Calculated properties

1. amorphous HfO<sub>2</sub> with adsorbed O-Ru(EtCp)* (OH density 6.7 per nm²) from the reaction of Ru(EtCp)(dmpd) with O-H* that releases dimethylpentadiene (Hdmpd), H2 adsorbed, 1.19 nm² supercell, gas pressure 10 Pa: transition-state theory on ωB97M-V//r2SCAN+rVV10 (remark: not checked against measurements; one patch of a glass that a learned potential made; the reference surface relaxed to a lower form) log10(equilibrium coverage) of the molecularly adsorbed species at 250 °C, as a fraction of sites and with reactions neglected -8.9